Calculated properties

compound & system & functional & remark & result \\
\hline
an O vacancy near the interface of SiO2 on Si(001) & 0.0 Å into the Si from interface 1, total charge 0, reaction: Si-Si + NH3 → Si-NH2 + H-Si & RPBE & one path at one site in one model; the bonds that change differ from those named; may include a change elsewhere in the stack; more than one step, with one saddle converged; not checked against measurements & forward barrier 2.02 eV; reverse barrier 1.26 eV \\
an O vacancy near the interface of orthorhombic Hf0.5Zr0.5O2(100) on amorphous SiO2 & 1.8 Å into the amorphous SiO2 from interface 1, total charge 0, reaction: Si-Si + HF → Si-F + H-Si & HSE06 & one path at one site in one model; an end point may not be fully relaxed; may include a change elsewhere in the stack; not checked against measurements & forward barrier 1.73 eV \\
a Ge dangling bond (backed by two Si and one Ge) near the interface of SiO2 on relaxed Si0.75Ge0.25(001) & 0.9 Å into the Si0.75Ge0.25 from interface 1, total charge 0, reaction: Ge• + H2O → Ge-OH + H & LC-ωPBE & one path at one site in one model; the released atom ends up bonded, not free; an end point may not be fully relaxed; not checked against measurements & forward barrier 0.96 eV; reverse barrier 0.87 eV; reaction energy (final less initial state) 0.09 eV \\
oxygen vacancy near the Al2O3/Al0.25Ga0.75N(0001) interface & 2.7 Å into the amorphous Al2O3 from interface 1, the Ga face, (0001), of Al0.25Ga0.75N against Al2O3, total charge +2, reaction: H in the O vacancy + H on a nearby anion → the vacancy + H2 & HISS & one path at one site in one model; not checked against measurements & forward barrier 1.19 eV \\
silicon dangling bond with two Si neighbors and one O neighbor, near the interface between Si(001) and Al2O3 & 0.6 Å into the Si from interface 2, the lower (001) face of Si against Al2O3, total charge 0, reaction: Si-H + H′2 → Si-H′ + HH′ & r²SCAN & one path at one site in one model; the same calculation in HSE06 missed its lab check & forward barrier 1.98 eV; reverse barrier 1.99 eV; reaction energy (final less initial state) -0.02 eV \\
O-vacancy defect near the interface of an amorphous HfO2 film on amorphous InGaZnO4 & 6.7 Å into the amorphous InGaZnO4 from interface 2, total charge +1, reaction: H in the O vacancy → the vacancy + H on a nearby anion & r²SCAN & one path at one site in one model; a route with other bond changes is lower; not checked against measurements & forward barrier 1.48 eV; reverse barrier 0.84 eV \\
near-interface Si dangling bond with three C back-bonds at SiO2/4H-SiC(11-20) & 0.8 Å into the 4H-SiC from interface 1, total charge 0, reaction: Si-H + HF → Si-F + H2 & r2SCAN+rVV10 & one path at one site in one model; not checked against measurements & forward barrier 1.96 eV; reverse barrier 1.42 eV; reaction energy (final less initial state) 0.54 eV \\
non-defective Ga–O bond near the interface of amorphous SiO2 on the β-Ga2O3(-201) surface & 0.0 Å into the β-Ga2O3 from interface 1, total charge 0, reaction: Ga-O + H2O → Ga-OH + H-O & r2SCAN+rVV10 & one path at one site in one model; the bonds that change differ from those named; not checked against measurements & forward barrier 0.41 eV; reverse barrier 0.81 eV; reaction energy (final less initial state) -0.40 eV \\
O vacancy near the interface of amorphous SiO2 on monolayer MoS2 & 4.5 Å into the amorphous SiO2 from interface 1, total charge 0, reaction: Si-Si + a free H atom → Si• + H-Si, or a bridge of H & HSE06+D3(BJ) & one path at one site in one model; may include a change elsewhere in the stack; the start is hardly a minimum; not checked against measurements & forward barrier 0.00 eV; reaction energy (final less initial state) -0.76 eV \\
near-interface Ga dangling bond with three N back-bonds at SiO2 on both polar faces of GaN & 0.7 Å into the GaN from interface 1, the Ga face, (0001), of GaN against SiO2, total charge 0, reaction: Ga-H → bare Ga + H on a nearby anion & HSE06 & one path at one site in one model; more than one step, with one saddle converged; not checked against measurements & forward barrier 2.50 eV; reverse barrier 0.60 eV \\
near-interface N dangling bond back-bonded to two Ga and one Al for SiO2 on polar Al0.25Ga0.75N faces & 0.8 Å into the Al0.25Ga0.75N from interface 2, the N face, (000-1), of Al0.25Ga0.75N against SiO2, total charge 0, reaction: N-H → bare N + H on a nearby anion & HSE06 & one path at one site in one model; not checked against measurements & forward barrier 1.40 eV; reverse barrier 0.19 eV; reaction energy (final less initial state) 1.21 eV \\
Si dangling-bond defect with one Si-O and two Si-Si back bonds near the interface between the HfO2/SiO2 gate dielectric and Si(001) (model 2) & 0.5 Å into the Si from interface 1, the upper (001) face of Si against SiO2, total charge 0, reaction: Si• + HF → Si-F + H & r²SCAN & one path at one site in one model; the released atom ends up bonded, not free; the reactants have a lower arrangement; not checked against measurements & forward barrier 0.91 eV; reaction energy (final less initial state) -2.12 eV \\
an O vacancy near the interface of amorphous Al2O3 on ZnO(11-20) & 2.1 Å into the amorphous Al2O3 from interface 1, total charge +2, reaction: H in the O vacancy + H on a nearby anion → the vacancy + H2 & HISS & one path at one site in one model; only one step of a longer route, starting from an intermediate; the reactants have a lower arrangement; not checked against measurements & forward barrier 0.23 eV; reaction energy (final less initial state) -0.27 eV \\
germanium dangling bond back-bonded to three germanium atoms near the interface of GeO2 with Ge(001) & 1.5 Å into the Ge from interface 2, total charge 0, reaction: Ge• + HF → Ge-F + H & LC-ωPBE & one path at one site in one model; the released atom ends up bonded, not free; not checked against measurements & forward barrier 1.93 eV; reverse barrier 0.88 eV; reaction energy (final less initial state) 1.05 eV \\
a Si dangling bond (backed by three C) near the interface of Al2O3 on 4H-SiC(0001) & 0.8 Å into the 4H-SiC from interface 1, the Si face, (0001), of 4H-SiC against Al2O3, total charge 0, reaction: Si-H → H in one of that atom's back bonds & HSE06 & one path at one site in one model; this method missed its lab check & forward barrier 3.37 eV; reverse barrier 0.17 eV; reaction energy (final less initial state) 3.20 eV \\